DFT results

With r2SCAN+D3(BJ), we obtain for CaMgBiCl (space group R-3m) a calculated energy band gap of 1.74 eV.

With vdW-DF3-opt2, we obtain for MoSi2-type Ti2Pd (space group I4/mmm) (+0.75% biaxial strain in the (110) plane) a mean density of states in a window of roughly ±0.2 eV centred on E_F of 0.648 states/eV per atom, a mean carrier speed at the Fermi energy of 4.016 10⁵ m/s, an energy relative to the unstrained structure of 1.341 meV atom⁻¹ and a direction-averaged in-plane stress σ_ip (positive for tension) of 1.720 GPa.

With HSE06, we obtain for V4N2AsSb (space group P-6m2) (lattice fixed to that of Ti4N2AsSb) a calculated energy band gap of 0.00 eV.

With r2SCAN+D3(BJ), we obtain for Xe (space group P63/mmc) (at p = 4.5 GPa) a softest optical mode frequency at q = 0 (negative if unstable) of 44.57 cm^-1.

Calculations on ordered In0.5Al0.25Ga0.25P0.5Sb0.5 (space group Cm) (biaxially strained by -1.6% in the (010) plane) with PET-MAD-S 1.6 (machine-learned potential) yield an atomic volume of 26.5 A^3/atom.

With PBEsol+D3(BJ), we obtain for ZnGa2SSe3 (space group P1) an effective mass of electrons of 0.15 m₀.

With LDA, we obtain for CsBeAs (space group P63/mmc) a calculated minimum vertical band gap of 0.549 eV.

With PET-MAD-S 1.6 (machine-learned potential), we obtain for Zr2TaIr (space group P42/mmc) a ΔH_f of -0.45 eV/atom.

With r2SCAN, we obtain for CuInS2 (space group P3m1) a softest optical mode frequency at q = 0 (negative if unstable) of 43.39 cm^-1, a Tr(κ_L)/3 at room temperature of 4.902 W/(m·K), a κ_lat ⊥ c at room temperature of 6.089 W/(m·K) and an average κ_L at room temperature (isotopically pure) of 4.932 W/(m·K). As measured, CuInS2 (chalcopyrite, I-42d) has a thermal conductivity of 0.037 W/(cm K), or 3.7 W/(m K).

With HSE06, we obtain for TiAgB (space group Cmcm) (remark: without LO-TO splitting) a highest Γ-point phonon frequency of 856 cm^-1.

With rMS-RPBEl, we obtain for MoN2F4 (space group P-1) a magnetic moment per atom of 0.29 μB per atom.

Calculations on ordered K1.5Rb0.5AuSb (space group Pm) with PBEsol (remark: without LO-TO splitting) yield a highest Γ-point phonon frequency of 182 cm^-1.

Calculations on La2YLuO6 (space group P-6m2) with HSE06 yield a ΔH_f of -3.42 eV/atom.

With HSE03, we obtain for Ba3Ca3Bi2SbH3 (space group R32) (at p = 2 GPa) a calculated minimum vertical band gap of 0.961 eV.

With PET-OMAD-S+D3(BJ) (machine-learned potential), we obtain for K4Cu4SeS3 (space group Imm2) (-1.2% biaxial strain in the (010) plane) an atomic volume of 20.0 A^3/atom.

With PBEsol, we obtain for ScRhNiIn (space group Imm2) a mean density of states in a window of roughly ±0.4 eV centred on E_F of 0.633 states/eV per atom.